According to r2SCAN+U, tetragonal Co4Y8Ba5O21 (I4/m, No. 87) has a pressure coefficient of the band gap dE_g/dP of -24.9 meV/GPa, a calculated change in band gap per unit volumetric strain of 3.25 eV, a calculated logarithmic volume derivative of the minimum direct bandgap of 2.66 eV, a normalized volume derivative of the magnetic moment, (V/M)(dM/dV) of 0.00 and an inverse volume compressibility of 131 GPa.

At the r2SCAN+rVV10 level, patronite VS4 (C2/c) shows a pressure coefficient of the band gap dE_g/dP of -116 meV/GPa, a calculated change in band gap per unit volumetric strain of 2.14 eV, a calculated logarithmic volume derivative of the minimum direct bandgap of 2.26 eV, a normalized volume derivative of the magnetic moment, (V/M)(dM/dV) of 0.35 and an inverse volume compressibility of 18.4 GPa.